Crystal, Space group, System, Functional, Remark, Result
Cd₅ZnS₅Se, R3, -, r2SCAN meta-GGA, -, lattice parameter along the a axis 7.153 Å; lattice parameter c 20.21 Å
Mg4SnSb, P4/mmm, -, PET-OMat-S (machine-learned potential), -, G_VRH 2.56 GPa; VRH Young's modulus 7.51 GPa; elastic stiffness constant C11 41.24 GPa; elastic stiffness constant C12 37.70 GPa; elastic stiffness constant C13 34.34 GPa; elastic stiffness constant C33 41.26 GPa
InAl₇P₄As₄, Pm, "Si_{P} center (site 2 of 4), site fraction 1/16", r2SCAN meta-GGA, -, theoretical largest spacing between adjacent energy levels near the Fermi level 1.819 eV; theoretical energy separation between the highest filled and lowest empty states 0.000 eV
HgGaTeI, P3m1, -, rVV10, -, formation energy per atom -0.40 eV/atom
MgYAgAu, I4/mmm, -, DFT-LDA, -, theoretical band-gap energy 0.00 eV
ordered NbAs₀.₁₂₅P₀.₈₇₅, Amm2, "Pb_{P} center (site 4 of 5), site fraction 1/14", PET-OMat-S (machine-learned potential), -, substitution energy 4.17 eV
Sn3S4Se2, -, sheet, r2SCAN meta-GGA, -, lattice parameter along the a axis 3.728 Å; cell parameter along the b axis 19.33 Å; height difference Δz between the highest and lowest atoms 3.247 Å
Co2Te2ClBr, Pmm2, "sheet, 1 layer", PBEsol+SOC, -, DOS near EF (about ±0.2 eV) 0.571 states/eV per atom; largest single-site spin moment (m_max) 0.004 μB
Ag₃PdZn₂Si₄, C2, -, DFT (PBEsol), -, formation energy per atom 0.05 eV/atom
Mn₈N, -, "slab model of the (111) surface, ~8 Å thick", HSE06 hybrid DFT, doubtful, electron work function 4.43 eV
Ca₄Ir, I4₁/amd, "(001) slab, 4.0 Å thick film", vdW-DF3-opt2, doubtful, electron work function 2.85 eV
HgGa₂Se₃Te, P1, "In_{Hg} center, site fraction 1/5", WC, doubtful: it includes the strain energy of another functional's geometry, substitution energy 0.42 eV
beta1-trinickel silicide, -, "Re_{Si} center, with 25% rhenium", r2SCAN meta-GGA, -, lattice parameter along the a axis 3.497 Å; average bond length at the dopant site (12 nearest neighbors) 2.480 Å; volume change per atom 2.871 %
TiTaCu, P4/nmm, "(100) slab, 8.0 Å thick film", r2SCAN meta-GGA, -, DOS near EF (about ±0.2 eV) 0.877 states/eV per atom
MgIn₂Ga₂, P4/mbm, "Tl_{In} center, site fraction 1/12", TM, -, DOS near EF (about ±0.4 eV) 0.447 states/eV per atom
Sc2PdSi2, P4/mbm, "(100) surface, 6.3 Å film", HSE06 hybrid DFT, doubtful: it includes the strain energy of another functional's geometry, E_surf 1.74 J/m^2
PbNb2V2O11, R-3m, -, HSE06 hybrid DFT, -, theoretical band-gap energy 3.65 eV
PdCuAu₃, Cm, -, r2SCAN meta-GGA, -, DOS near EF (about ±0.4 eV) 0.309 states/eV per atom
Ti₂NAs, R3m, "neutral V_{As} center, 28-atom cell, μi = μi(pure element)", PET-OMat-S (machine-learned potential), -, ΔEf 1.72 eV
Fe2Pt4Ni3, C2/m, "neutral Fe-on-Ni antisite (next to 4 Fe and 8 Pt), 36-atom cell", DFT (PBEsol), -, DOS near EF (about ±0.4 eV) 1.041 states/eV per atom; spin polarisation of the electronic states near the Fermi level -32.18 %; total spin magnetic moment of the cell 38.67 μB; largest single-site spin moment (m_max) 3.023 μB
Ta₂NbGa₂, P4/mbm, "Ti_{Ta} center, site fraction 1/12", HSE06 hybrid DFT, -, DOS near EF (about ±0.4 eV) 0.308 states/eV per atom
A15 V₃Co, -, "Ca_{V} center, site fraction 1/24", r2SCAN meta-GGA, -, lattice parameter along the a axis 4.654 Å; average bond length at the dopant site (14 nearest neighbors) 2.789 Å; volume change per atom 2.530 %
Ti₃Se₄, P6₃/m, -, v2-sregTM, "doubtful: the average over energy may be far from the value at the Fermi level itself, and can even change the other way", DOS near EF (about ±0.4 eV) 0.620 states/eV per atom
Ni₅Pt₃Sn₈, C2/m, -, BEEF-vdW, doubtful: it includes the strain energy of another functional's geometry, formation energy per atom -0.32 eV/atom